[DFT-PBEsol] Heusler-type Mn3Si (remark: doubtful): magnetization M = 0.27 Bohr magnetons per atom
[DFT-PBEsol] Li2FeAlO4 (Pmn21): magnetization M = 0.62 Bohr magnetons per atom
[r2SCAN-L] FeMnPt3Ni (P4mm), at a pressure of 6 GPa (remark: not the ground state): magnetization M = 1.30 Bohr magnetons per atom
[DFT (r2SCAN)] Ti2Cd (P63/mmc): magnetization M = 0.71 Bohr magnetons per atom
[DFT (LDA)] Cu3Co4Ni5 (Pmm2): magnetization M = 0.75 Bohr magnetons per atom
[r2SCAN+SOC] TiScBr6 (R-3): magnetization M = 0.13 Bohr magnetons per atom
[DFT (r2SCAN)] Mn3FePd2 (P4/mmm): magnetization M = 2.48 Bohr magnetons per atom
[SOGGA11] CaRuNi3O8 (R-3m): magnetization M = 0.30 Bohr magnetons per atom
[DFT-PBEsol] Ba2LaRuO6 (R-3): magnetization M = 0.30 Bohr magnetons per atom
[DFT (r2SCAN)] VCu6In (P4/mmm) (remark: not the ground state): magnetization M = 0.30 Bohr magnetons per atom
[DFT (r2SCAN)] Co6CAs2 (P-31m), at a pressure of 10 GPa: magnetization M = 0.69 Bohr magnetons per atom
[DFT (r2SCAN)] Co3As (Pm-3n): magnetization M = 1.22 Bohr magnetons per atom
[PBEsol+SOC] Sc5Mn4Cu (P4/mmm): magnetization M = 0.75 Bohr magnetons per atom
[DFT-PBEsol] TiTaCr2N4 (Pmm2), at a pressure of 4.5 GPa: magnetization M = 0.44 Bohr magnetons per atom
[DFT-PBEsol] YCrO3 (Pnma), [100] axis strained uniaxially by -0.8% (remark: not the ground state): magnetization M = 0.60 Bohr magnetons per atom
[EV93] Ta2Cr2AlC3 (P63/mmc): magnetization M = 0.32 Bohr magnetons per atom
[OFR2] Mn2C (Pnnm), spins parallel: magnetization M = 1.27 Bohr magnetons per atom
[HSEsol] infinite-layer GdNiO2, at a pressure of 12 GPa: magnetization M = 1.99 Bohr magnetons per atom
[HSE12s] Pu2SOCl2 (P-4m2): magnetization M = 1.67 Bohr magnetons per atom
[r2SCAN+rVV10] YCoC (P42/mmc): magnetization M = 0.38 Bohr magnetons per atom
[DFT (LDA)] Ag5Pt4Ni (Pmmm): magnetization M = 0.00 Bohr magnetons per atom
[WC] NpI3 (P63/m) (remark: not the ground state): magnetization M = 1.00 Bohr magnetons per atom
[MS-PBEl] VSn2PtSe8 (P3m1), [0001] axis strained uniaxially by +0.8%: magnetization M = 0.11 Bohr magnetons per atom
[DFT (r2SCAN)] Co2Pt4AuCu (P4mm), under biaxial strain of -1.5% in the (110) plane: magnetization M = 0.67 Bohr magnetons per atom